DFT results

When an O atom (of a hydroxyl; neighbours In at 2.19 Å (which has 5 O), In at 2.19 Å (6 O), In at 2.30 Å (5 O); H at 0.974 Å; 0.97 Å from the defect) at an O vacancy holding two H (charge +2; as one H on metal and a hydroxyl; the missing O was bonded to 2 In and 1 Zn; nearest metals In at 2.1 Å, Zn at 2.1 Å, In at 2.2 Å, Ga at 2.9 Å and Zn at 3.4 Å) in amorphous InGaZnO<sub>4</sub> quenched at 3 K/ps is calculated with r2SCAN meta-GGA (remark: not checked against measurements; a learned potential made the glass; without the cell's charged background, about 0.2 eV higher per unit of positive charge; with the core hole its sign may differ), the initial-state O 1s core-level binding energy shift relative to the O average in the defect-free film is 1.02 eV and the initial-state oxygen 1s core-electron binding energy minus that of the same atom without the defect is 1.72 eV.